Computed values

SiF on Co/Si-terminated CoSi₂(110)
functional: rev-vdW-DF2
shortest Si–Co bond length between adsorbate and surface: 2.53 Å
d_min(Si_ads-Si_surf): 2.59 Å
F-Si bond length of the adsorbed species: 1.62 Å

SiH₂ on Co(0001)
functional: rev-vdW-DF2
shortest Si–Co bond length between adsorbate and surface: 2.21 Å
shortest H–Co bond length between adsorbate and surface: 1.57 Å
maximum Si-H bond length within the adsorbate: 1.80 Å